crystal	space group	method	result
yttrium zirconium nitride YZr2N3	P-3m1	PBEsol	elastic stiffness constant C33 422.8 GPa; elastic stiffness constant C44 176.9 GPa; intraband plasma frequency ω_p (isotropic average) 6.316 eV; intraband plasma energy for polarisation parallel to the basal plane 6.593 eV; c-axis unscreened plasma energy 5.723 eV; orientationally averaged ρλ figure of merit 10.62 10⁻¹⁶ Ω m²
strontium ruthenium phosphide SrRu2P2	I4/mmm	PBEsol	elastic stiffness constant C33 77.76 GPa; elastic stiffness constant C44 42.88 GPa; polycrystalline Poisson's ratio ν (Hill average) 0.237; longitudinal wave velocity of the polycrystalline aggregate 5.124 km s⁻¹; transverse sound velocity v_t of the polycrystalline aggregate 3.007 km s⁻¹; Debye temperature (elastic) 380.7 K
Ti2Nb2VN5	P3m1	PBEsol	elastic stiffness constant C33 816.8 GPa; elastic stiffness constant C44 169.5 GPa; polycrystalline Poisson's ratio ν (Hill average) 0.235; longitudinal wave velocity of the polycrystalline aggregate 9.194 km s⁻¹; transverse sound velocity v_t of the polycrystalline aggregate 5.413 km s⁻¹; Debye temperature (elastic) 835.8 K
intermetallic Y2TiRh3	P4/mmm	PBEsol	elastic stiffness constant C33 205.9 GPa; elastic stiffness constant C44 41.29 GPa; intraband plasma frequency ω_p (isotropic average) 3.873 eV; intraband plasma energy for polarisation parallel to the basal plane 3.658 eV; c-axis unscreened plasma energy 4.271 eV; orientationally averaged ρλ figure of merit 12.48 10⁻¹⁶ Ω m²
Y3RuAl3Sn2	P-62m	PBEsol	elastic stiffness constant C33 168.3 GPa; elastic stiffness constant C44 81.94 GPa; polycrystalline Poisson's ratio ν (Hill average) 0.228; longitudinal wave velocity of the polycrystalline aggregate 5.248 km s⁻¹; transverse sound velocity v_t of the polycrystalline aggregate 3.115 km s⁻¹; Debye temperature (elastic) 370.5 K
intermetallic FeCu3	P4/mmm	r2SCAN	elastic stiffness constant C33 201.4 GPa; elastic stiffness constant C44 80.30 GPa; maximum site-projected spin moment 3.122 μB; polycrystalline Poisson's ratio ν (Hill average) 0.340
I1 Ir1 O6 Sr1	P312	BLYP	elastic stiffness constant C33 79.14 GPa; elastic stiffness constant C44 33.22 GPa; polycrystalline Poisson's ratio ν (Hill average) 0.285; longitudinal wave velocity of the polycrystalline aggregate 4.604 km s⁻¹; transverse sound velocity v_t of the polycrystalline aggregate 2.524 km s⁻¹; Debye temperature (elastic) 332.0 K
W3Ru5	P-6m2	PBEsol	elastic stiffness constant C33 612.9 GPa; elastic stiffness constant C44 136.5 GPa; polycrystalline Poisson's ratio ν (Hill average) 0.311; longitudinal wave velocity of the polycrystalline aggregate 5.804 km s⁻¹; transverse sound velocity v_t of the polycrystalline aggregate 3.042 km s⁻¹; Debye temperature (elastic) 417.9 K
cesium rubidium cadmium antimonide CsRbCd2Sb2	P4mm	PBEsol	elastic stiffness constant C33 26.05 GPa; elastic stiffness constant C44 6.66 GPa; polycrystalline Poisson's ratio ν (Hill average) 0.279; longitudinal wave velocity of the polycrystalline aggregate 2.484 km s⁻¹; transverse sound velocity v_t of the polycrystalline aggregate 1.376 km s⁻¹; Debye temperature (elastic) 140.2 K
intermetallic Ti4Ru	R-3m	HISS	elastic stiffness constant C33 371.5 GPa; elastic stiffness constant C44 82.05 GPa; polycrystalline Poisson's ratio ν (Hill average) 0.265; longitudinal wave velocity of the polycrystalline aggregate 6.901 km s⁻¹; transverse sound velocity v_t of the polycrystalline aggregate 3.901 km s⁻¹; Debye temperature (elastic) 515.0 K
Al1 Ga1 Li1 Na1 S4	I-4	PBEsol	elastic stiffness constant C33 39.82 GPa; elastic stiffness constant C44 25.85 GPa; maximum zone-centre vibrational frequency of the computational cell 442.3 cm^-1; energy relative to the composition-weighted average of LiNaAl2S4 and LiNaGa2S4 in their I-4 forms 2.592 meV/atom; polycrystalline Poisson's ratio ν (Hill average) 0.338; longitudinal wave velocity of the polycrystalline aggregate 4.972 km s⁻¹
intermetallic CrGa2	P6/mmm	PBEsol	elastic stiffness constant C33 200.1 GPa; elastic stiffness constant C44 23.27 GPa; maximum site-projected spin moment 2.823 μB
CuPt-ordered Ga2PAs	R3m	r2SCAN	elastic stiffness constant C33 167.9 GPa; elastic stiffness constant C44 46.91 GPa; polycrystalline Poisson's ratio ν (Hill average) 0.231; theoretical Vickers hardness (H_v, empirical model) 8.000 GPa; longitudinal wave velocity of the polycrystalline aggregate 5.647 km s⁻¹; transverse sound velocity v_t of the polycrystalline aggregate 3.342 km s⁻¹
NbMoVCrC2	P4mm	PBEsol	elastic stiffness constant C33 496.7 GPa; elastic stiffness constant C44 138.7 GPa; polycrystalline Poisson's ratio ν (Hill average) 0.257; longitudinal wave velocity of the polycrystalline aggregate 7.977 km s⁻¹; transverse sound velocity v_t of the polycrystalline aggregate 4.562 km s⁻¹; Debye temperature (elastic) 673.0 K
Ca2 O6 Sr1 Te1	R-3	optPBE-vdW	elastic stiffness constant C33 160.1 GPa; elastic stiffness constant C44 49.76 GPa; polycrystalline Poisson's ratio ν (Hill average) 0.275; longitudinal wave velocity of the polycrystalline aggregate 6.191 km s⁻¹; transverse sound velocity v_t of the polycrystalline aggregate 3.452 km s⁻¹; Debye temperature (elastic) 466.3 K
intermetallic Mg3AuAg2	P4/mmm	PBEsol	elastic stiffness constant C33 98.49 GPa; elastic stiffness constant C44 60.26 GPa; intraband plasma frequency ω_p (isotropic average) 7.902 eV; intraband plasma energy for polarisation parallel to the basal plane 8.024 eV; c-axis unscreened plasma energy 7.651 eV; orientationally averaged ρλ figure of merit 9.942 10⁻¹⁶ Ω m²